First-principles data

Mn substituting for Ti at the (131) twin boundary in C54 TiSi2, 1.37 solute atoms per nm², with a the shortest axis and c the longest
functional: DFT (r2SCAN)
remark: not checked against measurements
most-stable-site segregation energy, bulk TiSi2 same-site reference, negative when bound: -0.30 eV

shorted capacitor of wurtzite Al0.67Sc0.33N (0001) on Pt(111) and under Ti(0001), 8 cation planes thick, ordered alloy with zigzag chains of the rarer cation, fcc Pt and hcp Ti strained to fit the film, single domain, polarized toward the top interface
functional: TASK on r2SCAN+rVV10 geometries
remark: not checked against measurements; an electrode reconstructed; an interface reacted
normal component of the electric field within the film (negative if directed against the polarisation): -4.5 MV/cm

amorphous indium-zinc oxide (1:1 In:Zn), In atom (neighbours O at 2.05, 2.13 and 2.21 Å; nearest metal Zn at 2.95 Å; 2.86 Å from the defect) with the most spin in its sphere at an O vacancy holding one H (charge 0; as H on metal; the missing O was bonded to 2 In and 1 Zn; nearest metals Zn at 1.9 Å, In at 2.1 Å, In at 2.9 Å, In at 3.2 Å and In at 3.4 Å)
functional: DFT (r2SCAN)
remark: a learned potential made the glass; it may ionize in a larger cell; this form is never the stable one in HSE06
atomic s spin population ρs in the PAW sphere: 0.219 electrons
α minus β p-electron population in the atom's PAW sphere: 0.096 electrons
d contribution to the atomic spin moment inside the PAW sphere: -0.008 electrons

single S atom on suspended graphene containing a hexavacancy (one C6 ring removed)
functional: HSE06-D3(BJ) on r2SCAN+rVV10 geometries
remark: barely checked against measurements
energy released on binding the free atom at its most stable site: 7.55 eV
deepest-site energy referenced to an adatom on the defect-free sheet: -7.01 eV

3C-carborundum, B(C)–O(C) center, 3C polytype, charge +1, Cs symmetry, local vibrational mode: the only one, mainly a stretch of Si-B
functional: DFT (r2SCAN)
remark: may lie within the host's longitudinal optical band
¹¹B→¹⁰B isotope shift of the harmonic frequency for the defect's B atom: 32.1 cm-1

amorphous indium-gallium oxide (1:2 In:Ga), O atom (of a hydroxyl; neighbours Ga at 1.93 Å (which has 5 O), In at 2.41 Å (7 O); H at 0.971 Å; 0.97 Å from the defect) at interstitial H (charge +1; as a hydroxyl; nearest metals Ga at 2.3 Å, In at 2.7 Å, Ga at 3.1 Å, In at 3.3 Å and Ga at 3.3 Å)
functional: HSE06 ΔSCF on r2SCAN geometries
remark: a learned potential made the glass; without the cell's charged background, about 0.2 eV higher per unit of positive charge
O 1s binding energy relative to the average for oxygen in the defect-free film: 1.73 eV

Al3Ni (Pnma), rearranged defect that replaces one Al with N
functional: DFT (r2SCAN)
defect relaxation volume (192-site supercell): -3.6 Å^3
shortest defect–Al distance: 1.84 Å
Bader charge of the N defect atom: -2.53 e

hafnium zirconate (HfZrO4) (Pc), Al(Zr)–F(O) center, polar orthorhombic phase, Hf and Zr in alternate (001) planes, charge -1, spin 1/2, on the O site with 1 Hf and 2 Zr at a mean 2.11 Å, about C1 symmetry, nucleus: Zr with 6 O at 2.08 to 2.44 Å and 1 F at 2.47 Å, with the most spin
functional: DD-PBE0 on HSE06 geometries
remark: hardly checked against measurements for such a metal; much of the isotropic part may be the PAW potential's error; the isotropic part is numerically unsure by about 3 MHz; the orbital term is left out, and may be large; the isotropic part lacks core polarization
isotropic hyperfine parameter a for zirconium-91: 63.9 MHz

CoSi2 (Fm-3m), Cd migration by the vacancy mechanism, on Si's site, paired with a vacancy of Si
functional: PBEsol on r2SCAN geometries
remark: not checked against measurements; a structure wasn't relaxed in its final electronic state; the host rearranges differently round the pair and the lone vacancy
solute–vacancy binding enthalpy at 0 K (positive when the pair is bound): 0.98 eV

isolated Al adatom at the B-type step (triangular microfacet) on Rh(111)
functional: RPBE
energy change on moving from the terrace to the foot of the step: -0.791 eV

the aqueous conversion of [Co(C2H8N2)3]²⁺ (octahedral, quartet, ligand bound by 6 amine N) to [Co(C2H8N2)3]²⁺ (octahedral, doublet, ligand bound by 6 amine N), ligand, in any protonation state: ethylenediamine
functional: LC-ωPBE-D3(BJ)/SMD//B3LYP-D4 with no outer waters
remark: not checked against measurements
standard Gibbs free energy change at 25 °C: 20.5 kJ/mol

ligand redistribution BHCl2(g) + SiH4(g) → BH2Cl(g) + SiH3Cl(g)
functional: transition-state theory with Eckart tunneling on r2SCAN-D4//ωB97X-D3(BJ)
remark: not checked against measurements
log10 of the high-pressure-limit rate constant (cm³ molecule⁻¹ s⁻¹) at 100 °C: -24.5
log10 of the high-pressure-limit rate constant (cm³ molecule⁻¹ s⁻¹) at 200 °C: -22.1
log10 of the high-pressure-limit rate constant (cm³ molecule⁻¹ s⁻¹) at 300 °C: -20.5
log10 of the high-pressure-limit rate constant (cm³ molecule⁻¹ s⁻¹) at 400 °C: -19.3

tetragonal (P42/nmc) Hf0.5Zr0.5O2 with Si on 3.12% of the cation sites and Ce on 3.12% of the cation sites, stress-free, one quasi-random Hf15Zr15SiCeO64 cell
functional: r2SCAN+rVV10
remark: the tetragonal cell is distorted, and is tetragonal only on average
Bader charge of Si (average): 3.31 e
Bader charge of Hf (average): 2.73 e
Bader charge of Zr (average): 2.70 e
Bader charge of Ce (average): 2.42 e
Bader charge of O (average): -1.36 e

adsorbed CH2OH on Mo(321) with preadsorbed C6H6 at 1.2 per nm², 1.67 nm² cell
functional: optB88-vdW//rev-vdW-DF2
remark: the same calculation in rev-vdW-DF2 missed its lab check on clean surfaces; the clean surface's cell may differ in width
change in E_ads with respect to the pristine surface (positive = less strongly bound): 0.08 eV

amorphous In-Zn oxide (In:Zn = 1:2), O atom (bonded to 1 In and 3 Zn; 3.04 Å from the defect) at interstitial H (charge +1; as a hydroxyl; nearest metals Zn at 2.3 Å, Zn at 2.5 Å, Zn at 2.5 Å, In at 2.6 Å and Zn at 2.7 Å)
functional: HSE06 on r2SCAN geometries
remark: such values missed their lab check; a learned potential made the glass
¹⁷O quadrupolar coupling constant C_Q: -2.57 MHz

ZnF2(101), reaction ZnCl* + F* → Zn vacancy + ZnFCl(g) at a top Zn atom (originally bonded to 5 F), 1.32 nm² cell
functional: HSE06-D3(BJ)//r2SCAN+rVV10
remark: not checked against measurements
desorption energy (E_des) of the etch product: 3.25 eV